Computed values

Crystal & Symmetry & Functional & Mixing energy relative to CaMg2Zn4 and CaIn2Zn4 in the I4/mmm structure [meV per atom] \\
\hline
tetragonal Ca2Mg3InZn8 & #115 & DFT-PBEsol & -27.12 \\